First-principles data

ωB97M-V//ωB97X-D3(BJ) gives gaseous ZnMe2(NMe3) (name: dimethyl(trimethylamine)zinc) an E(cation//cation) − E(cation//neutral) of -1.00 eV.
HSE06 on r²SCAN geometries predicts that an O atom (bonded to 2 In and 2 Zn; 2.92 Å from the defect) at interstitial H (charge -1; as H on metal; nearest metals In at 1.8 Å, In at 2.3 Å, In at 2.4 Å, Zn at 2.7 Å and In at 3.4 Å) in a-InGaZnO (In:Ga:Zn = 5:1:3) (remark: such values missed their lab check; a learned potential made the glass; usually not the lowest form at this charge; includes a lasting rearrangement of the glass) has a ¹⁷O quadrupolar coupling constant C_Q of 1.51 MHz.
PBE0-D3(BJ)/SMD//B3LYP-D4 gives the aqueous cleavage of the Si-N bond of Si(NH2)2F-NHSiH3 (a cluster model of silicon nitride) by H2O2 (keeping its O-O bond) (3 further explicit waters, etchant at 1 mol/L, associative path) (remark: this method missed its lab check) a Gibbs energy of the fifth transition state relative to the separated reactants (Si-O forms, 25 °C) of 26.4 kJ/mol, a Gibbs energy change from the separated reactants to the fifth intermediate (adduct) at 25 °C of -28.7 kJ/mol, a Gibbs free energy of intermediate 6 (adduct) relative to the separated reactants at 25 °C of -8.5 kJ/mol, a Gibbs energy of the seventh transition state relative to the separated reactants (H transfer, 25 °C) of 5.6 kJ/mol, a ΔG(INT7) vs. separated reactants (adduct, 25 °C) of -2.0 kJ/mol and a Gibbs energy of the eighth transition state relative to the separated reactants (Si-N breaks, 25 °C) of 10.1 kJ/mol.
ωB97M-V//ωB97X-D3(BJ) predicts that the gas-phase dissociation InBr3(PMe3)⁺ (in loosely held pieces) → InBr3 + PMe3⁺ (remark: not checked against measurements) has a 0 K dissociation energy of 0.46 eV.
transition-state theory on rev-vdW-DF2 predicts that an individual Au adatom on the Ru(0001) slab with all fcc sites occupied by H atoms (remark: the same calculation in r2SCAN+rVV10 missed its lab check on barriers; the prefactor is assumed, and may be tenfold off) has a single-path hopping rate in the most favorable direction at 25 °C of 3e+08 s⁻¹, a single-path hopping rate in the most favorable direction at 100 °C of 2.8e+09 s⁻¹, a single-path hopping rate in the most favorable direction at 250 °C of 3.8e+10 s⁻¹ and a single-path hopping rate in the most favorable direction at 400 °C of 1.7e+11 s⁻¹.
DFT-PBEsol gives rutile TiO2 with 1 Pb_Ti and 1 V_O per 8-f.u. cell (most stable configuration found, cell and ions fully relaxed, Cm symmetry, ideal rutile axes (a ≤ b)) (remark: the same calculation in PBEsol on the r2SCAN+rVV10 structure missed its lab check; the rutile cell is partly reconstructed) an ion-clamped dielectric constant in the a direction of 6.64, an electronic dielectric constant ε_∞ along b of 6.64 and a high-frequency dielectric constant along c of 7.30.
DFT (r2SCAN) gives the Se–vacancy pair in elemental silicon (overall spin moment 1 μB when the defect charge is +1, 2 μB when it is 0) (remark: the spin is unsure; the carrier changes its orbital on the way; such barriers missed their lab check, and real ones can be far lower) a Marcus activation energy for electron capture by the defect in charge state +1 of 0.11 eV and an E_b (Marcus), hole capture, q = 0 of 0.03 eV.
HISS gives V_O in a-In-Ga-Zn-O (In:Ga:Zn = 3:1:1) (168-atom supercell, sample 2) (remark: a learned potential made the glass; not checked against measurements) an energy of the conduction band minimum relative to the (+2/0) transition level, between each charge state's most favourable site of -0.58 eV.
DFT (r2SCAN) gives the molecular O2 interstitial defect in a-InGaZnO4 cooled at a rate of 3 K ps⁻¹ (mean over sites beside voids) (remark: a learned potential made the glass; not checked against measurements, and a related check on crystals missed) a (2-/0) CTL below the CBM of 0.33 eV, a (-/0) CTL below the CBM of 0.43 eV and a (2-/-) CTL below the CBM of 0.23 eV.
DFT (r2SCAN) predicts that Sn on Hf's site in monoclinic HfO2 (P21/c) (net spin 1 μB at charge -1 and 0 μB at charge -2) (remark: one charge is never the lowest (negative U); such values missed their lab check) has a relaxation energy in charge state -1, from the equilibrium geometry of charge state -2 of 1.10 eV, a S_HR in charge state -1, from the geometry of charge state -2 of 23, an effective phonon energy ħΩ in charge state -1, along the -1/-2 configuration coordinate of 42 meV, a relaxation energy in charge state -2, from the equilibrium geometry of charge state -1 of 0.99 eV, a S_HR in charge state -2, from the geometry of charge state -1 of 21 and an effective phonon energy ħΩ in charge state -2, along the -1/-2 configuration coordinate of 40 meV.
RPBE ΔSCF on r²SCAN+rVV10 geometries predicts that a C atom (in C4H12N, which has no bond to the surface; bonded to 2 H and 2 C; one of 2 alike) of reacted BuNH2 (turned into C4H12N (with H from the slab, with no bond to the surface)) on O-terminated TiN(111) (1 ML of O on the sites of the next N layer, with H on one third of the O atoms) (areal coverage of 1.08 per square nanometer) (remark: its lab check passed, but had no case like this; an idealized termination; other products may be lower; the hole is probably overscreened in this small cell; a charge-transfer final state, so the main line may lie higher) has a binding energy of the C 1s photoemission line (zero at the Fermi level, calibrated using one measured line) of 286.47 eV.
RPBE//rev-vdW-DF2 gives *MoO2Br2 + *SiH3 → *MoO2Br + *SiH3Br on Si-terminated Mo3Si(110) (remark: this method puts whole depositions too far uphill) a reaction energy relative to isolated adsorbed species, without coadsorbate interactions of -0.34 eV.
harmonic transition-state theory on RPBE//rev-vdW-DF2 gives the surface reaction Si3H8_ads + Cl_ads → SiH3SiH2SiH2_ads + HCl_ads on Si-terminated C54-TiSi2(111) a log10 of the forward reaction rate per site in s⁻¹ at unit coverages and 200 °C of 1.8, a log10 of the forward reaction rate per site in s⁻¹ at unit coverages and 300 °C of 3.9, a log10 of the forward reaction rate per site in s⁻¹ at unit coverages and 400 °C of 5.3 and a log10 of the site-normalized backward rate constant in s⁻¹ at unit coverages, 300 °C of 7.2.
harmonic transition-state theory on optB88-vdW//rev-vdW-DF2 predicts that the fragmentation of adsorbed CHCC into CH and C2 adspecies on Si-terminated NbSi2(10-12) (remark: the same calculation in rev-vdW-DF2 missed its lab check on barriers) has a log10 of the site-normalized backward rate constant in s⁻¹ at unit coverages, 300 °C of 4.7.
CCSD(T)//ωB97X-D3(BJ) predicts that the gas-phase dissociative electron attachment e⁻ + styrene → Ph⁻ + C2H3 (remark: not checked against measurements) has a thermochemical threshold at 0 K of 3.82 eV.
r²SCAN-D4/SMD//B3LYP-D4 with no outer waters gives the aqueous conversion of [Zn(NO2)(H2O)4]⁺ (distorted octahedral, singlet, ligand bound by 2 O) to [Zn(NO2)(H2O)5]⁺ (octahedral, singlet, ligand bound by 1 N) (balanced by liquid water; ligand, in any protonation state: nitrite) (remark: not checked against measurements) a standard Gibbs energy difference (products − reactants) at 25 °C of 9.8 kJ/mol.
HSE06 ΔSCF on r²SCAN+rVV10 geometries gives an O atom (bonded to H and C, and to Al of the surface) of intact adsorbed BuOH on amorphous Al2O3 with a surface OH density of 7.2 nm⁻² (areal coverage of 0.90 per square nanometer) (remark: one small patch, and a learned potential made the glass; the surface is metastable, as it has a lower form) a binding energy E_b of the oxygen 1s level with respect to the vacuum level of the surface without adsorbates (calibrated to one measured line) of 539.51 eV and a XPS chemical shift of O 1s from the substrate component of 3.51 eV.
LAK on r²SCAN geometries gives an O atom (bonded to 1 In, 1 Ga and 1 Zn; 2.56 Å from the defect) at an O vacancy holding one H (charge +1; as H on metal; the missing O was bonded to 1 Ga and 3 Zn; nearest metals Ga at 1.7 Å, Zn at 2.1 Å, Zn at 2.1 Å, Zn at 2.3 Å and Ga at 3.0 Å) in amorphous In-Ga-Zn oxide (In:Ga:Zn = 1:3:2) (remark: such values missed their lab check; a learned potential made the glass) a ¹⁷O quadrupolar coupling constant C_Q of 1.77 MHz.
rev-vdW-DF2 predicts that C2H4(a) → 2 CH2(a) over Cu(111) (remark: this method missed its lab check; the saddle has no imaginary mode on a rigid slab) has a reaction barrier measured from the adsorbed reactant of 1.80 eV and a transition-state level on the energy profile, with the gas-phase reactant as zero of 1.38 eV.
DFT (r2SCAN) predicts that a single interstitial Zn atom in a-WN (optimized from starting points in the largest free-volume pockets, avg. over sites) (remark: this method missed its lab check; a learned potential made the glass; the glass settled further at some sites; other atoms move most in some hops; some hops don't start from their lowest state; single hops understate the barrier to diffusion) has a lowest barrier for a single hop of 1.23 eV and a solution energy at the saddle point of the lowest-barrier hop, relative to bulk Zn of 2.22 eV.
r²SCAN with spin–orbit coupling + Boltzmann transport gives LaOs2Si2 (I4/mmm) (remark: the same calculation in r2SCAN missed its lab check) a ρ_ph along the a axis at 673 K of 73.8 μΩ-cm, an electrical resistivity due to phonon scattering at 673 K, current along c of 33.2 μΩ-cm and a ρ_ph,avg at 673 K (average over directions) of 52.4 μΩ-cm.
hybrid DFT (HSE06) gives an O vacancy with added N near the interface of amorphous Al2O3 on amorphous In3GaZn2O8 (0.4 Å into the amorphous In3GaZn2O8 from interface 1) (remark: one site in one model; this method missed its lab check) an isotropic HFCC (14N) of the atom with the largest spin population, charge state +1 of 18.4 MHz.
r²SCAN-D4//PBE0-D3(BJ) gives the gas-phase reaction Si(OEt)4 + NH3 → Si(NH2)(OEt)3 + EtOH (remark: not checked against measurements) a reaction enthalpy ΔH_r at T = 298 K of 52.7 kJ/mol.
CCSD(T)//ωB97X-D3(BJ) predicts that the gas-phase dissociative electron attachment e⁻ + AlMe(NMe2) → AlMe + NMe2⁻ (remark: not checked against measurements) has a thermochemical threshold at 0 K of 1.89 eV.